Computed values

TiPtPd in P4/nmm by MACE-MPA-0 (machine-learned potential) → ΔH_f -0.76 eV per atom
Li3Co4Ni2Ge3 in Imm2 by PET-OMat-S (machine-learned potential) → ΔH_f -0.28 eV per atom
NaGaSTe in Cc by r2SCAN+SOC → ΔH_f -0.92 eV per atom
cubic barium difluoride in Fm-3m, fluorite (C1) input geometry by optB88-vdW → ΔH_f -4.29 eV per atom; vs experiment: formation enthalpy -1200 kJ/mol (298 K)
LiAlGe in F-43m by AM05 → ΔH_f -0.25 eV per atom
InBY4Sb6 in Cm by MS-B86bl (remark: doubtful: it includes the strain energy of another functional's geometry) → ΔH_f -0.31 eV per atom
Pt9AlGa2 in P-3m1 by r²SCAN → ΔH_f -0.55 eV per atom
LiZrPdAl in F-43m by vdW-DF-cx → ΔH_f -0.61 eV per atom